Sc3ZrN3 in I-43m, #217, (100) surface plane by r²SCAN (remark: on (100), next to Sc and Zr) → dissociative chemisorption energy of H2 with fragments on neighbouring sites at the r²SCAN level -1.46 eV
MnPt5In in P4/mmm, #123 by r²SCAN → heat of formation -0.4 eV atom⁻¹